Simulation summary

[GGA-PBE] Ir1 Pd2 Pt1 Si4 (Pm): formation energy = -0.6 eV per atom
[GGA-PBE] S2 Se2 Ti1 Zr1 (P3m1) (remark: doubtful: it includes the strain energy of another functional's geometry): formation energy = -1.3 eV per atom
[GGA-PBE] Ga3PAsSb (Cm): formation energy = -0.3 eV per atom
[WC] Au1 Mn1 Sb1 (I4̄m2) (remark: doubtful: it includes the strain energy of another functional's geometry): formation energy = 0.1 eV per atom
[r2SCAN+D3(BJ)] Bi3 Sb1 Te6 (R3m): formation energy = -0.2 eV per atom
[GGA-PBEsol] Ge8 S3 Se2 Te3 (C2/m): formation energy = -0.2 eV per atom
[GGA-PBEsol] Al1 Hg1 In1 Te4 (I4̄): formation energy = -0.3 eV per atom
[PBE+D3(BJ)] Al1 Ga1 Sb2 (P3m1): formation energy = -0.1 eV per atom